{"compound": "rhombohedral Os-Ir compound Os9Ir", "space_group": "R3m", "method": "r²SCAN", "formation energy from the elements [eV/atom]": 0.02}
{"compound": "Na3P", "space_group": "Fm-3m", "method": "HSE", "formation energy from the elements [eV/atom]": -0.34, "measured": "Na3P (Na3As type, P63/mmc): formation enthalpy -32 kcal/mol, or -0.347 eV/atom"}
{"compound": "trigonal barium gallium tin hydride Ba3GaSn5H", "space_group": "P3m1", "method": "r²SCAN", "formation energy from the elements [eV/atom]": -0.66}
{"compound": "rhombohedral gallium aluminum chromium oxide GaAl2CrO6", "space_group": "R3", "method": "r²SCAN+U", "formation energy from the elements [eV/atom]": -2.82}
{"compound": "monoclinic thallium monosulfide", "space_group": "P2_1/c", "method": "r²SCAN+rVV10", "formation energy from the elements [eV/atom]": -0.28, "measured": "TlS (I4/mcm): formation enthalpy -52.72 kJ/mol, or -0.2732 eV/atom (298 K)"}
{"compound": "tetragonal LaIrPtSnGe", "space_group": "P4/nmm", "method": "GGA-PBE", "formation energy from the elements [eV/atom]": -0.78}
{"compound": "orthorhombic cesium sodium lanthanum antimonide Cs2NaLaSb2", "space_group": "Ibam", "method": "r²SCAN", "formation energy from the elements [eV/atom]": -0.88}
{"compound": "Li2AlMoO4", "space_group": "P2/c", "method": "HSE", "formation energy from the elements [eV/atom]": -2.34}
{"compound": "cubic Rh-Nb-In compound Rh2NbIn", "space_group": "Fm-3m", "method": "GGA-PBE", "formation energy from the elements [eV/atom]": -0.35}
{"compound": "monoclinic gallium oxide Ga8O11", "space_group": "P2_1/m", "method": "r²SCAN", "formation energy from the elements [eV/atom]": -1.99}
{"compound": "cubic europium yttrium oxide EuY2O4", "space_group": "Fd-3m", "method": "r²SCAN", "formation energy from the elements [eV/atom]": -3.61}
{"compound": "monoclinic MnVO(AsO4)", "space_group": "C2/c", "method": "r²SCAN", "formation energy from the elements [eV/atom]": -1.94}
{"compound": "orthorhombic Pt-Sn compound PtSn4", "space_group": "Ccce", "method": "r²SCAN", "formation energy from the elements [eV/atom]": -0.22}
{"compound": "rhombohedral lithium scandium niobium carbide LiSc2NbC2", "space_group": "R-3m", "method": "r²SCAN", "formation energy from the elements [eV/atom]": -0.54}
{"compound": "tetragonal Zr2SiOS2", "space_group": "P4/nmm", "method": "GGA-PBE", "formation energy from the elements [eV/atom]": -1.85}
{"compound": "Ag2FeO3", "space_group": "C2/m", "method": "PBE+U", "formation energy from the elements [eV/atom]": -0.83}
{"compound": "trigonal zinc manganese oxide Zn3MnO4", "space_group": "P3m1", "method": "r²SCAN+U+rVV10", "formation energy from the elements [eV/atom]": -1.75}
{"compound": "orthorhombic Y-Rh-Pt-Ga compound Y2RhPtGa2", "space_group": "Pmn2_1", "method": "GGA-PBE", "formation energy from the elements [eV/atom]": -1.00}
{"compound": "rhombohedral lithium osmate", "space_group": "R-3c", "method": "r²SCAN", "formation energy from the elements [eV/atom]": -1.51}
{"compound": "cubic Li-Cu-Al compound LiCu2Al", "space_group": "Fm-3m", "method": "GGA-PBE", "formation energy from the elements [eV/atom]": -0.23}
{"compound": "monoclinic Er5C2N2", "space_group": "C2/m", "method": "DFT-LDA", "formation energy from the elements [eV/atom]": -1.12}
{"compound": "L21 Rh2MnAl", "method": "r²SCAN+rVV10", "formation energy from the elements [eV/atom]": -0.84}
{"compound": "rhombohedral Mn-Co-Ga-Al compound Mn4Co15Ga4Al14", "space_group": "R-3m", "method": "r²SCAN", "formation energy from the elements [eV/atom]": -0.37}
{"compound": "trigonal cesium sodium beryllium fluoride Cs3NaBe2F8", "space_group": "P-3m1", "method": "r²SCAN", "formation energy from the elements [eV/atom]": -3.29}
{"compound": "orthorhombic rubidium protactinium fluoride RbPaF6", "space_group": "Cmme", "method": "r²SCAN", "formation energy from the elements [eV/atom]": -3.91}
{"compound": "CaBrCl", "space_group": "F-43m", "method": "GGA-PBE", "formation energy from the elements [eV/atom]": -2.25}
{"compound": "tetragonal iron oxyhydroxide", "space_group": "I4_1md", "method": "r²SCAN+U", "formation energy from the elements [eV/atom]": -1.38, "measured": "FeO(OH) (goethite, Pnma): formation enthalpy -558.1 kJ/mol (298 K)"}
{"compound": "BiMnTe2I", "space_group": "C2/m", "method": "r²SCAN+rVV10", "formation energy from the elements [eV/atom]": -0.47}
{"compound": "monoclinic actinium magnesium antimonide Ac2MgSb4", "space_group": "Pm", "method": "r²SCAN+rVV10", "formation energy from the elements [eV/atom]": -0.97}
{"compound": "triclinic nickel gallium fluoride NiGaF6", "space_group": "P-1", "method": "r²SCANh", "formation energy from the elements [eV/atom]": -2.47}
{"compound": "Mn2Ni3Pt3", "space_group": "R-3m", "method": "GGA-PBE", "formation energy from the elements [eV/atom]": -0.23}
{"compound": "hexagonal hafnium aluminum nitride Hf5Al3N", "space_group": "P6_3/mcm", "method": "r²SCAN", "formation energy from the elements [eV/atom]": -0.74}